Simulation summary

Crystal	Space group	Functional	Remark	Mixing energy relative to AgF and KF in the P63/mmc structure [meV per atom]
KAgF2	Pmma	optB88-vdW	doubtful: it includes the strain energy of another functional's geometry	20.35